formula	space group	system	theory	remark	result
Zr₂NiP₂ (10-10)	P6₃/mmc, #194	13.0-Å-thick slab	DFT-HSE06	-	N(E) within ~0.2 eV of EF 0.250 states/eV per atom
Sr₂Ag₆Sn	P-3m1, #164	-	DFT-PBEsol	-	N(E) within ~0.2 eV of EF 0.445 states/eV per atom; G_VRH 8.56 GPa; aggregate Young's modulus Y (VRH) 24.61 GPa; C11 82.55 GPa; C12 48.25 GPa; C13 61.10 GPa
CoPdNi₂ (11-20)	P3m1, #156	5.1-Å-thick slab	DFT-HSE06	doubtful: the run may have ended in a false, metastable or unconverged electronic or spin state	N(E) within ~0.2 eV of EF 0.255 states/eV per atom; spin polarisation in the vicinity of the Fermi level -1.11 %; maximum atom-resolved spin moment 2.299 μ_B
Zr3AlN	Cmcm	(110) surface, 9.6 Å film	DFT-PBEsol	-	N(E) within ~0.2 eV of EF 0.892 states/eV per atom
Pd₄AuCu (110)	P4/mmm, #123	11.7-Å-thick slab	WC	-	N(E) within ~0.2 eV of EF 1.375 states/eV per atom
BaMg₃Ga₂ (100)	C2/m, #12	7.7-Å-thick slab	DFT-PBEsol	-	N(E) within ~0.2 eV of EF 0.578 states/eV per atom
Ta3Au2	I4/mmm	(001) surface, 15.2 Å film	r²SCAN+SOC	-	N(E) within ~0.2 eV of EF 0.719 states/eV per atom
CaInF6	Fm-3m	(001) surface, 17.2 Å film	WC	-	N(E) within ~0.2 eV of EF 1.940 states/eV per atom
Y₈IrZn₂ (110)	C2/m, #12	4.8-Å-thick slab	DFT-PBEsol	-	N(E) within ~0.2 eV of EF 1.238 states/eV per atom
V₃S₂	I4/mmm, #139	2D form, 1L	HSE06+D3(BJ)	doubtful	N(E) within ~0.2 eV of EF 0.489 states/eV per atom
MgTaRh₂ (100)	I4/mmm, #139	4.2-Å-thick slab	DFT-PBEsol	-	N(E) within ~0.2 eV of EF 0.763 states/eV per atom
ErPdAsP (100)	P4/nmm, #129	3.9-Å-thick slab	PBEsol+SOC	doubtful	N(E) within ~0.2 eV of EF 2.058 states/eV per atom
Pt₆Pd₅Ga (001)	Immm, #71	17.5-Å-thick slab	DFT-PBEsol	-	N(E) within ~0.2 eV of EF 1.373 states/eV per atom
Ti₄TaAl₅ (110)	P2/m, #10	7.7-Å-thick slab	v2-sregTM	-	N(E) within ~0.2 eV of EF 0.938 states/eV per atom
MgPt₂Si₂ (010)	C2/m, #12	3.4-Å-thick slab	EV93	-	N(E) within ~0.2 eV of EF 0.586 states/eV per atom
V₃W₃N₄ (110)	P4mm, #99	4.1-Å-thick slab	r²SCAN+SOC	-	N(E) within ~0.2 eV of EF 0.537 states/eV per atom
Ir4CoAl5	P4/mmm	(110) surface, 8.4 Å film	DFT-PBEsol	-	N(E) within ~0.2 eV of EF 0.496 states/eV per atom; spin polarisation in the vicinity of the Fermi level -6.35 %
HfZr₄C₄N (110)	I4/mmm, #139	7.0-Å-thick slab	DFT-HSE06	-	N(E) within ~0.2 eV of EF 0.151 states/eV per atom
Ta₂Mo (11-20)	P-3m1, #164	9.1-Å-thick slab	DFT-r2SCAN	-	N(E) within ~0.2 eV of EF 0.924 states/eV per atom
CsBH₄	-	(001) thin film, ~14 Å thick, indexed on the ordered crystal's axes, outermost H replaced by Br	PBEsol+D3(BJ)	-	N(E) within ~0.2 eV of EF 0.212 states/eV per atom
Sc₂SeS (11-20)	R3m, #160	7.3-Å-thick slab	DFT-r2SCAN	-	N(E) within ~0.2 eV of EF 0.659 states/eV per atom
TiTe	P4/nmm, #129	2D form, 2 layers thick	DFT-r2SCAN	-	N(E) within ~0.2 eV of EF 0.750 states/eV per atom
Ca4Sb2N	I4/mmm	(100) surface, 7.1 Å film	DFT-HSE06	-	N(E) within ~0.2 eV of EF 0.513 states/eV per atom
PdNiCu₄	-	(110) thin film, about 9 Å thick, with gold in place of the outermost copper	vdW-DF	-	N(E) within ~0.2 eV of EF 0.498 states/eV per atom